{"compound": "C30H20Co2N6O8", "space_group": "No. 2", "method": "r2SCAN+rVV10", "intralayer electron effective mass [m_0]": 19, "m_e* (DOS) [m_0]": 14, "300 K effective density of conduction-band states N_C [cm⁻³]": 1.3e+21, "ΔE to next CB (same spin) [eV]": 0.01, "hole density-of-states effective mass [m_0]": 20, "effective density of states at the valence band edge at 300 K [cm⁻³]": 2.2e+21}
{"compound": "BaPt5Sn3", "space_group": "No. 63", "system": "119Sn Mössbauer resonance", "method": "r2SCAN meta-GGA", "mean IS (vs. CaSnO3 or SnO2) [mm/s]": 1.53}
{"compound": "CaMnF5", "space_group": "No. 15", "method": "r2SCAN+U", "hydrostatic pressure coefficient of the energy gap [meV/GPa]": -12.7, "calculated band gap volume deformation potential [eV]": 0.95, "calculated hydrostatic deformation potential of the lowest direct gap (dE/d ln V) [eV]": 0.41, "d(log moment)/d(log volume)": 0.12, "bulk modulus −V(∂P/∂V) [GPa]": 75.2}
{"compound": "GaSbTe2", "space_group": "R-3m", "method": "r2SCAN+rVV10", "reflectance at 450 nm [%]": 79, "reflectance at 550 nm [%]": 71, "reflectance at 633 nm [%]": 78, "reflectance at 650 nm [%]": 79}
{"compound": "RbTiTe2", "space_group": "No. 15", "method": "r2SCAN+rVV10", "mean Rb Bader volume [Å3]": 31.3, "mean Ti Bader volume [Å3]": 13.6, "mean Te Bader volume [Å3]": 53.5}
{"compound": "Ti3W3B4", "space_group": "No. 38", "method": "r2SCAN meta-GGA", "nearest-neighbour B–B distance [Å]": 1.84, "distance between the nearest titanium and boron atoms [Å]": 2.36, "distance between the nearest tungsten and boron atoms [Å]": 2.36}
{"compound": "Zr4PdN2", "space_group": "Cmcm", "method": "r2SCAN meta-GGA", "distance between the nearest zirconium and nitrogen atoms [Å]": 2.27, "distance between the nearest zirconium and palladium atoms [Å]": 2.68}
{"compound": "Sr5(BO3)3Cl", "space_group": "No. 20", "method": "r2SCAN meta-GGA", "mean Sr Bader volume [Å3]": 16.9, "mean B Bader volume [Å3]": 1.7, "mean O Bader volume [Å3]": 16.2, "mean Cl Bader volume [Å3]": 29.1}